Simulation summary

1. tetragonal SnPt6Co (P4/mmm), +2% biaxial (001) strain at constant perpendicular cell length: DFT-PBEsol N(E) within ~0.2 eV of EF 1.166 states/eV per atom, spin polarization around the Fermi energy -37.87 %, max. atomic spin moment ms 2.214 Bohr magnetons, orbital magnetic moment μL of the most magnetic species 0.054 Bohr magnetons, energy relative to the unstrained structure 18.62 meV atom⁻¹, avg. in-plane stress (+ = tension) 9.382 GPa
2. BaCu4As2 (R-3m), -1.6% biaxial strain in the (0001) plane: DFT-PBEsol N(E) within ~0.2 eV of EF 0.327 states/eV per atom, energy relative to the unstrained structure 5.941 meV atom⁻¹, avg. in-plane stress (+ = tension) -3.314 GPa
3. Ti3Nb (Pmmn): DFT-PBEsol N(E) within ~0.2 eV of EF 1.288 states/eV per atom
4. WMn2B4 (Immm): DFT-r2SCAN N(E) within ~0.2 eV of EF 0.300 states/eV per atom, spin polarization around the Fermi energy -26.68 %, max. atomic spin moment ms 2.315 Bohr magnetons
5. trigonal ZrSn2S3Te3 (P3m1), +1.6% strain along [11-20], no Poisson relaxation: DFT (LDA) N(E) within ~0.2 eV of EF 0.247 states/eV per atom
6. tetragonal PtRu2Zr3 (P4/mmm), (001)-plane biaxial strain: +2%: DFT (LDA) N(E) within ~0.2 eV of EF 0.831 states/eV per atom
7. tetragonal Mo5W4Nb (P4/mmm): BLYP (remark: doubtful) N(E) within ~0.2 eV of EF 0.627 states/eV per atom
8. tetragonal ordered Hf0.5Ti2.5Sn2 (P4/m), (001)-plane biaxial strain: +0.75%: DFT (LDA) N(E) within ~0.2 eV of EF 0.997 states/eV per atom